DFT results

Ca$_{3}$Ag$_{2}$Zn$_{7}$ intermetallic (space group C2/m, #12) by r2SCAN -> unit cell dimension a 9.465 Å, lattice parameter b 5.464 Å, unit-cell edge length c 9.343 Å
Hf$_{2}$ZrTaS$_{8}$ (hafnium zirconium tantalum sulfide) (space group P2/m, #10), neutral vacant S site (Va$_{S}$) (site 3 of 4), simulation box of 24 atoms by r2SCAN+D3(BJ) -> electronic DOS in a window of about ±0.4 eV centered on the Fermi energy 0.424 states/eV per atom
V$_{3}$Mo intermetallic (space group Cmcm, #63), (110) face, 4.9 Å thick layer by r2SCAN+D3(BJ)-ATM -> work function Φ 3.93 eV
Fe$_{3}$PtNi$_{2}$ intermetallic (space group P4/mmm, #123), (110) face, 5.5 Å thick layer by HSE06 -> computed band-gap energy 0.00 eV
Pd$_{2}$CuIn intermetallic (space group I4/mmm, #139), neutral antisite Cu on the In sublattice (Cu$_{In}$), supercell size: 32 atoms, reference: pure elements by PET-OMat-S (machine-learned potential) -> formation enthalpy 1.09 eV
wurtzite CdSe, Zn atom occupying a Cd lattice site (Zn$_{Cd}$), substituted fraction x = 1/18 by HISS -> computed largest energy gap near the Fermi level 1.997 eV, computed HOMO-LUMO energy gap ΔE$_{HL}$ 1.997 eV; vs measured: undoped CdSe (α, P63mc): band gap = 1.74 eV (298 K)
Fe$_{2}$Pt$_{3}$Ni$_{3}$ intermetallic (space group Pmmm, #47), neutral antisite Pt on the Fe sublattice (Pt$_{Fe}$), simulation box of 32 atoms by PBEsol -> electronic DOS in a window of about ±0.4 eV centered on the Fermi energy 0.975 states/eV per atom, spin polarization near the Fermi level -39.20 %, net μ$_{spin}$ per cell 33.96 Bohr magnetons, highest spin moment of any atom 3.105 Bohr magnetons
Zr$_{2}$V$_{3}$Al intermetallic (space group R$\bar{3}$m, #166) by PET-OMAD-S (machine-learned potential) -> bulk elastic modulus 125 GPa